Task: estimate the r2SCAN meta-GGA result for Ca6Ag6SbAsP4 (P-6).
Answer: density 5.304 g/cm^3, mean NN distance 2.793 Å, unit cell dimension a 7.160 Å, lattice constant c 8.521 Å, mean nearest-neighbour (NN) distance of arsenic for a coordination number of 9 2.969 Å and mean nearest-neighbour (NN) distance of antimony for a coordination number of 9 3.028 Å

Q: What does GGA-PBEsol give for ordered Li4In2Al0.5Ga0.5As (C2/m)?
A: The density is 4.569 g/cm^3, the mean NN distance is 2.714 Å, the unit cell dimension a is 15.34 Å, the unit-cell parameter b is 4.590 Å, the lattice constant c is 7.974 Å and the interaxial angle β in the conventional cell is 99.78 °.

Task: estimate the PBE+D3(BJ) result for ScInNb2S4Se4 (Cm).
Answer: density 4.959 g/cm^3, mean NN distance 2.506 Å, unit cell dimension a 11.66 Å, unit-cell parameter b 7.035 Å, lattice constant c 8.691 Å and interaxial angle β in the conventional cell 132.1 °

Task: estimate the GGA-PBE result for Na4SiGeSO5 (Cm).
Answer: density 2.663 g/cm^3, mean NN distance 1.930 Å, unit cell dimension a 6.419 Å, unit-cell parameter b 10.63 Å, lattice constant c 5.582 Å and interaxial angle β in the conventional cell 94.11 °

Task: estimate the GGA-PBE result for Cd3CoSe2S2 (Amm2).
Answer: density 4.986 g/cm^3, mean NN distance 2.476 Å, unit cell dimension a 4.183 Å, unit-cell parameter b 8.330 Å, lattice constant c 11.82 Å and mean nearest-neighbour (NN) distance of sulfur for a coordination number of 4 2.515 Å

Q: What does GGA-PBEsol give for Ni3RhCu2Al2 intermetallic (Fmm2)?
A: The density is 8.086 g/cm^3, the mean NN distance is 2.508 Å, the unit cell dimension a is 5.248 Å, the unit-cell parameter b is 7.103 Å, the lattice constant c is 10.14 Å and the mean nearest-neighbour (NN) distance of nickel for a coordination number of 12 is 2.553 Å.

Q: What does GGA-PBEsol give for FeCo2Ni3Pd2 intermetallic (Pm)?
A: The density is 9.981 g/cm^3, the mean NN distance is 2.526 Å, the unit cell dimension a is 5.093 Å, the unit-cell parameter b is 2.566 Å, the lattice constant c is 7.163 Å and the interaxial angle β in the conventional cell is 90.13 °.

Q: What does GGA-PBE give for MgZnO2 (Cm)?
A: The density is 4.115 g/cm^3, the mean NN distance is 1.989 Å, the unit cell dimension a is 5.699 Å, the unit-cell parameter b is 9.870 Å, the lattice constant c is 5.238 Å and the interaxial angle β in the conventional cell is 90.00 °.

Q: What does PBE+D3(BJ) give for Se3S5 (Cm)?
A: The density is 3.837 g/cm^3, the mean NN distance is 2.199 Å, the unit cell dimension a is 8.357 Å, the unit-cell parameter b is 5.120 Å, the lattice constant c is 8.035 Å and the interaxial angle β in the conventional cell is 90.15 °.

Q: What does r2SCAN meta-GGA give for LaBiPb2 intermetallic (P4/mmm)?
A: The density is 10.26 g/cm^3, the mean NN distance is 3.441 Å, the unit cell dimension a is 4.866 Å, the lattice constant c is 5.212 Å, the mean nearest-neighbour (NN) distance of lead for a coordination number of 12 is 3.524 Å and the mean nearest-neighbour (NN) distance of bismuth for a coordination number of 12 is 3.524 Å.

Task: estimate the r2SCAN meta-GGA result for Ga2Al3InP4As2 (Cm).
Answer: density 3.824 g/cm^3, mean NN distance 2.393 Å, unit cell dimension a 17.30 Å, unit-cell parameter b 3.963 Å, lattice constant c 7.929 Å and interaxial angle β in the conventional cell 103.3 °

Task: estimate the DFT-LDA result for Ga4B2Sb3P3 (P1).
Answer: density 5.357 g/cm^3, mean NN distance 2.186 Å, unit cell dimension a 6.466 Å, unit-cell parameter b 6.592 Å, lattice constant c 6.674 Å and nearest-neighbor distance averaged over P atoms 2.006 Å